We ran HISS on Os_Hf in monoclinic hafnia (spin-polarized, total moment 3 μB at charge state +1 and 2 μB at charge state 0) (remark: from an extrapolated curve; such barriers missed their lab check, and real ones can be far lower) and found that its classical capture barrier from the configuration-coordinate curves (electron capture at charge +1) is 1.97 eV.